hydrogen atom occupying an interstitial hole at the (11-22) twin grain boundary in WC-type TaN, most stable interstitial site, one solute atom per 0.84 nm²; DFT-r2SCAN (remark: not checked against measurements); E_seg relative to a bulk TaN interstitial site (negative = bound): -1.52 eV